DFT results

MoP2S2 [P-3m1] by hybrid DFT (HSE06) → calculated direct gap Eg^dir 1.98 eV
hexagonal Mn2Te2Se [P63/mmc] by r2SCAN+rVV10 → DOS at EF 0.34 per eV per atom
orthorhombic NaHgAs [Cmcm] by r2SCAN+rVV10 → formation enthalpy -0.30 eV/atom
CuSb [P4/nmm], no spin by r2SCAN+rVV10 → volume per atom 21.3 Å3/atom
monoclinic V2OS3 [P21/m] by r2SCAN+rVV10 (remark: the magnetic order is undecided) → magnetic moment 0.33 Bohr magnetons per atom
hexagonal ScZr6TiB16 [P6/mmm] by DFT (r2SCAN) → bulk modulus K 239 GPa
InSn3Sb [Imma], (101) surface by r2SCAN+rVV10 → specific surface energy 0.59 J m-2
monoclinic Fe5Co2Al7 [C2/m] by DFT (r2SCAN) → site magnetic moment (max.) 2.55 μ_B, Js 0.60 T, modulus of the electron spin polarization P(EF) 16 %
(100)-oriented cubic ZnV4S8 surface [F-43m] by DFT (r2SCAN) → ionization potential 5.87 eV
orthorhombic Y3AlN4 [Pca21] by DFT (r2SCAN) → formation enthalpy -1.79 eV/atom
triclinic SrBS3 [P-1], spin-paired calculation by DFT (r2SCAN) → volume per atom 23.6 Å3/atom
monoclinic BiSnF5 [P21/c] by r2SCAN+rVV10 → volume per atom 14.9 Å3/atom
monoclinic Tm4LuOsTe4 [Cm] by r2SCAN+rVV10 → mass per unit volume 9.28 g/cm3, DOS at EF 0.343 per eV per atom
monoclinic Cu4MgO3 [C2/c] by DFT (r2SCAN) → volume per atom 12.1 Å3/atom
orthorhombic Co2RhSb3 [Pmn21] by r2SCAN+rVV10 → mass per unit volume 8.55 g/cm3, decomposition energy (negative if stable) 97 meV per atom, crystal binding energy relative to isolated atoms 4.23 eV/atom, DOS at EF 0.42 per eV per atom
orthorhombic SrC2 [Cmcm] by DFT (r2SCAN) → formation enthalpy 0.01 eV/atom [experimental value: SrC2 (tetragonal, I4/mmm): formation enthalpy -75 kJ/mol (298.15 K)]
tetragonal Co3Cu5 [P4/mmm] by DFT (r2SCAN) → shear modulus of elasticity 72 GPa, Young's modulus E 191 GPa
orthorhombic LiBa6Ru2Nb8O30 [Amm2] by DFT (r2SCAN) → site magnetic moment (max.) 0.53 μ_B, Js 0.00 T, modulus of the electron spin polarization P(EF) 0.00 %, energy of the lowest non-ferromagnetic order relative to the ferromagnetic state -32 meV per magnetic atom
triclinic CaZr5C3 [P1] by DFT (r2SCAN) → formation enthalpy -0.68 eV/atom
Au3Ga [I-4], no spin by DFT (r2SCAN) → formation enthalpy -0.08 eV/atom
orthorhombic BiRhRuO6 [Pmn21] by r2SCAN+rVV10 → magnetic moment 0.11 Bohr magnetons per atom
hexagonal K2Na7Sb3 [P63/mmc] by HSEsol → magnetic moment 0.00 Bohr magnetons per atom
triclinic Cu2TaO4 [P-1] by DFT (r2SCAN) → site magnetic moment (max.) 0.68 μ_B, Js 0.06 T, energy of the lowest non-ferromagnetic order relative to the ferromagnetic state -5 meV per magnetic atom
orthorhombic SrMnGa2O6 [Pnma] by r2SCAN+U → volume per atom 12.8 Å3/atom
ScMoO3 [R-3] by r2SCAN+U → bulk modulus K 194 GPa
triclinic NiGeRuO5 [P-1] by r2SCAN+U → mass per unit volume 6.54 g/cm3, decomposition energy (negative if stable) 78 meV per atom
rhombohedral MnCoNi5Al3 [R3m] by DFT (r2SCAN) → site magnetic moment (max.) 3.50 μ_B, Js 0.64 T, modulus of the electron spin polarization P(EF) 16 %, energy of the lowest non-ferromagnetic order relative to the ferromagnetic state 5 meV per magnetic atom
orthorhombic CoNi2Zn2P2S2 [Amm2] by r2SCAN+rVV10 → volume per atom 15.4 Å3/atom
hexagonal NaSiBO4 [P63] by DFT (r2SCAN) → bulk modulus K 93 GPa
cubic Ti3Ni2Al [Fd-3m] by DFT (r2SCAN) → formation enthalpy -0.44 eV/atom
tetragonal BaAcTiS4 [P4/nmm] by hybrid DFT (HSE06) → site magnetic moment (max.) 0.76 μ_B, Js 0.00 T, energy of the lowest non-ferromagnetic order relative to the ferromagnetic state -31 meV per magnetic atom
monoclinic RbCr3O8 [C2/m] by DFT (r2SCAN) → magnetic moment 0.00 Bohr magnetons per atom